First-principles data

The reaction [C6H5N]H* + Mo(NtBu)2(NMe2)2 → [C6H5N]Mo(NtBu)2(NMe2)* + HNMe2 (Mo(NtBu)2(NMe2)2 = bis(tert-butylimido)bis(dimethylamido)molybdenum) at a full inhibitor layer of aniline (bound by aniline → C6H6N* + ½ H2; 2.7 per nm²) on bare W(110) slab (1.48 nm² of surface per supercell) was studied in r²SCAN+rVV10 (remark: not checked against measurements; from a constrained structure, not a true saddle), where its ΔE‡ relative to the separated reactants equals 0.25 eV and its activation barrier from the adsorbed state equals 1.33 eV. Within optB88-vdW//r²SCAN+rVV10, the reaction C5H9O2* + H2 → tBuCOOH + H* at a full inhibitor layer of pivalic acid (bound by tBuCOOH → C5H9O2* + ½ H2; 3.9 per nm²) on bare TiN(100) slab (1.78 nm² of surface per supercell) (remark: r2SCAN+rVV10 missed its lab check on layers' densities and losses; the reference surface relaxed to a lower form) is found to have a reaction energy to the adsorbed products, relative to the separated reactants of 1.69 eV, a ΔE, separated reactants → separated products of 2.30 eV and a desorption energy of the gaseous by-product of 0.60 eV. Within HSE06-D3(BJ)//r²SCAN+rVV10, the reaction Ru(C5H5)* + H2 → RuH(C5H5)* + H* (with that H on an atom that held the fragment) on amorphous Al2O3 (7.2 OH nm⁻²) after the ligand exchange O-H* + RuCp2 → O-Ru(C5H5)* + CpH (1.11 nm² of surface per supercell) (remark: not checked against measurements; a bond of the adsorbed molecule is much longer than in the gas; one patch of a glass that a learned potential made; the slab has a lower form) is found to have an activation barrier from the adsorbed state of 1.00 eV. The reaction Mo(C6H6)* + H2 → Mo(H2)* + C6H6 (with the co-reactant's H-H bond parted) on AlN(0001), with NH2 on three in four of the top Al atoms and NH3 on the rest, carrying the product of Mo(C6H6)2 → Mo(C6H6)* + C6H6 (1.00 nm² of surface per supercell) was studied in HSE06-D3(BJ)//r²SCAN+rVV10 (remark: not checked against measurements; a lower path may exist; from a constrained structure, not a true saddle; its electronic state is in doubt; the polar slab has an unscreened field; the precursor's own reaction is doubtful), where its activation barrier from the adsorbed state equals 0.96 eV and its ΔE‡ relative to the separated reactants equals 0.89 eV.